DFT results

crystal, symmetry, case, theory, result
Cd3Te2Br2, "P-4m2, #115", -, r²SCAN+rVV10, V/N 33.3 Å3/atom
YVB4, Cmmm, -, r2SCAN, solar absorptance of a flat surface 51 %; plasmonic quality factor −ε1/ε2 at 633 nm 0.00; power reflection coefficient at 633 nm 47 %; luminous transmittance in daylight (10 nm film) 27 %
In4N2S3, "C2/m, #12", -, r²SCAN+rVV10, V/N 19.1 Å3/atom
Ag2ZnP2O7, "P4_2/mnm, #136", -, r2SCAN, total magnetic moment per atom 0.00 Bohr magnetons per atom
Ti2Si2N5, "P-3m1, #164", -, r²SCAN+rVV10, E_form -1.52 eV/atom
Ba2PbHfO6, "R-3, #148", -, HSE06, calculated smallest direct gap 4.09 eV; D_calc 8.39 g/cm³
Na4Cd3ZnF12, R3, -, r2SCAN, calculated Eg 4.18 eV
LuMgPd2, "P4/mmm, #123", -, "r²SCAN, from the optical spectrum", plasma frequency ωp of the free electrons 6.37 eV
Pt4Zn2Si, "P4/mmm, #123", -, r2SCAN, total magnetic moment per atom 0.00 Bohr magnetons per atom
Pb6Bi, "R-3m, #166", -, r²SCAN+rVV10, E_form 0.03 eV/atom
PaRhGa2, Cmcm, -, PBE, V/N 18.3 Å3/atom
LaPt2Al2, "I4/mmm, #139", -, r2SCAN, V/N 19.7 Å3/atom
GdIrSnH2, "P6_3/mmc, #194", -, r2SCAN, highest zone-centre vibrational wavenumber excluding the longitudinal-optical (LO) shift 1903 cm⁻¹; frequency of the lowest-lying optical mode 68 cm⁻¹; frequency of H vibrating in phase with its periodic images 1084 cm⁻¹
Zr3Nb2Ge3B, "P-1, #2", -, r2SCAN, V/N 17.1 Å3/atom
PbCu2O2, "C2/c, #15", -, r2SCAN, "electron DOS mass 0.44 m0; lightest principal electron mass 0.33 m0; maximum directional electron effective mass 0.59 m0; energy separation to the next conduction band at the CBM 1.02 eV; m*_DOS,h 8.00 m0; effective hole mass mh* along the direction of smallest mass 1.25 m0"
KGeTe, "Cmcm, #63", "wavelength: 633, thickness: 10", "PBEsol, from the optical spectrum", plasma frequency ωp of the free electrons 3.09 eV